Computed values

When Na2MoReO6 (space group P2_1/c) is calculated with r2SCAN+U, the spacing between the uppermost valence band and the next one of like spin is 0.00 eV. We ran r²SCAN on La3AuC (space group C2/m) and found that its shear modulus μ is 18.0 GPa, its modulus of elasticity in tension is 48.1 GPa, its Poisson's ratio (μ) is 0.34, its ρ_calc is 7.58 g/cm^3, its incompressibility K is 46.6 GPa and its universal elastic anisotropy (AU) is 0.60. When Fe3Co (space group I4/mmm) is calculated with r²SCAN, the ρλ figure of merit along the worst transport axis is 11.5 ×10⁻¹⁶ Ω m² and the spin polarisation of the current is 59 %. When BaSrNI (space group R-3m) is calculated with r2SCAN+rVV10, the electron DOS mass mde is 1.3 m0, the NC (300 K) is 3.8e+19 cm⁻³, the energy offset of the second conduction band from the first is 0.25 eV, the hole effective mass mh* is 5.8 m0, the mh* (DOS) is 9.8 m0 and the hole effective density of states (Nv) at 300 K is 7.7e+20 cm⁻³. We ran r²SCAN on LaSc2Zn6 (space group P6/mmm) and found that its La 5d contribution to N(EF) in states per eV per La atom is 0.94, its La 4f contribution to N(EF) in states per eV per La atom is 0.11, its Sc 3d contribution to N(EF) in states per eV per Sc atom is 1.25 and its Zn 3d contribution to N(EF) in states per eV per Zn atom is 0.012. We ran r2SCAN+rVV10 on NdNpO2I2 (space group P4mm) and found that its electron effective mass m* is 5.50 m0. We ran r²SCAN on La8RuAg2N (space group P-1) and found that its shortest La–N distance is 2.47 Å, its shortest La–Ru distance is 2.69 Å, its nearest-neighbour spacing d(Ag–Ag) is 3.00 Å and its shortest La–Ag distance is 3.09 Å. We ran r2SCAN shifted to the HSE06 gap + SOC on PoS (polonium monosulfide) (space group P1) and found that its static refractive index n(0) is 4.17, its ε∞ is 17.4, its n at 589 nm is 4.24, its long-wavelength birefringence is 1.041, its birefringence Δn at 589 nm is 1.267 and its lowest photon energy with direct absorption coefficient α_dir ≥ 1 μm⁻¹ is 1.12 eV.